DFT results

## ordered SnTe$_{0.5}$SSe$_{0.5}$ [Cm], free-standing 2D crystal, 2-layer slab
r²SCAN+rVV10 results
remark: doubtful
E$_{vac}$ − E$_{CBM}$: 5.64 eV

## Y2Si3N4O3 [P-421m], (100) surface, 11.4 Å film
DFT (r2SCAN) results
ionization energy: 4.71 eV

## SnPtSSe3 [Pm]
PBE+D3(BJ) results
unit-cell edge length a: 5.346 angstrom
unit-cell parameter b: 3.764 angstrom
c: 6.495 angstrom
mass per unit volume: 7.407 g/cm3
average nearest-neighbor distance: 2.508 angstrom
angle β between the conventional lattice vectors a and c: 91.35 deg

## hexagonal diplatinum silicide
DFT (r2SCAN) results
ΔH$_{f}$: -0.64 eV atom⁻¹
expt.: Pt2Si (I4/mmm): formation enthalpy = -213 kJ/mol, or -0.737 eV/atom (298 K)